1. decomposition of adsorbed CH₂NH₂ to adsorbed CH₂ and adsorbed NH₂ on the Ru(101̄1) surface: rev-vdW-DF2 C-N distance in the transition state (breaking bond) 1.89 Å, magnitude of the transition state's imaginary frequency (rigid slab) 555 cm-1, net Bader charge on the adsorbate in the transition state -0.37 e, zero-point correction to the forward barrier -0.12 eV
2. reaction CH3NH2* → CH3* + NH2* on Si/Ti-terminated C54-TiSi2(131) (axes a < b < c): rev-vdW-DF2 C-N distance in the transition state (breaking bond) 2.02 Å, magnitude of the transition state's imaginary frequency (rigid slab) 495 cm-1, net Bader charge on the adsorbate in the transition state -0.37 e, zero-point correction to the forward barrier -0.16 eV